crystal & symmetry & case & method & result \\
\hline
YCo intermetallic & Cmcm, #63 & same cell size and shape as YAl & TM & density of states within about 0.2 eV of the Fermi level 0.987 states/eV per atom; mean Fermi velocity 2.750 10⁵ m/s; spin polarisation near the Fermi level -16.45 %; largest spin moment on one atom 1.207 μB \\
Hf2Mn4Al3 & P-3m1 & - & PBEsol+DMFT & largest lasting moment of a d shell in the paramagnet 1.297 μB; largest instantaneous moment of a d shell 2.248 μB; mass enhancement of the quasiparticles 2.257 \\
vanadium nickel silicide VNi6Si & P4/mmm, #123 & +1.6% axial strain in the [100] direction & r2SCAN & volume 10.7 Å³ per atom \\
rubidium germanium trichloride (RbGeCl3) & R-3, #148 & - & HSE06 & formation energy -1.35 eV per atom \\